Calculated properties

Task: estimate the r2SCAN meta-GGA result for La substituting for Hf in amorphous Hf41Si11N48 (average over sites) (remark: not checked against measurements; a learned potential made the glass; sites were chosen for an easy hop of the host's atom).
Answer: E_bind to an adjacent Hf vacancy (> 0 for attraction) 0.57 eV

Q: What does r2SCAN ΔSCF give for the O atom (of those within 4 Å) whose 1s level changes most at an O vacancy holding one H (charge +1) in amorphous indium-gallium oxide (1:5 In:Ga) (remark: not checked against measurements; a learned potential made the glass; some sites aren't minima in HSE06; some sites include a lasting rearrangement of the glass)?
A: The 1σ spread of the O 1s core-level binding-energy shift over 24 sites is 0.33 eV.

Task: estimate the harmonic transition-state theory on optB88-vdW//rev-vdW-DF2 result for the elementary step CH3O* + * → HCHO* + H* on NiAl(100) with Al termination (remark: the same calculation in rev-vdW-DF2 missed its lab check on barriers).
Answer: log10 k_f(200 °C) in s⁻¹ -0.7, log10 k_f(300 °C) in s⁻¹ 1.6, log10 k_f(400 °C) in s⁻¹ 3.3 and log10 of the reverse rate coefficient in s⁻¹ per surface site at 300 °C, for unit coverages of the reacting species 0.0

Task: estimate the r2SCAN+rVV10 result for an F atom (bonded to C; one of 6 alike) of intact adsorbed hexafluoroacetylacetone (enol) on clean In0.5Ga0.5As(110) (surface coverage 0.69 nm⁻²) (remark: the alloy is an ordered stand-in).
Answer: bond length d(F-C) 1.34 Å and z − z(top heavy atom of the adsorbate-free surface) 3.0 Å